DFT results

formula  system  functional  Al-N distance (bond that the reaction forms) [Å]  Al-N Mayer bond order (bond that the reaction forms)
an intermediate of the gas-phase ligand exchange Al(N(CH3)2)3 + Al(CH3)3 → Al(N(CH3)2)2(CH3) + Al(N(CH3)2)(CH3)2  singlet, with both the old and the new bonds  ωB97X-D3(BJ)  1.94  0.62
an intermediate of the gas-phase ligand exchange Cu(iPr-amd) + Al(CH3)2Cl → CuCl + Al(iPr-amd)(CH3)2  singlet, with both the old and the new bonds; iPr-amd: N,N'-diisopropylacetamidinate  ωB97X-D3(BJ)  1.93  0.71